1. a-InGaZnO4 cooled at a rate of 270 × 10¹² K/s, Zn atom (bonded to 5 O; 3.48 Å from the defect) at interstitial H (charge +1; as a hydroxyl; nearest metals Zn at 2.5 Å, In at 2.8 Å, In at 2.8 Å, Ga at 3.0 Å and In at 3.1 Å): HSE06 on r2SCAN geometries (remark: such values missed their lab check; a learned potential made the glass) C_Q (e²qQ/h) of ⁶⁷Zn 32.6 MHz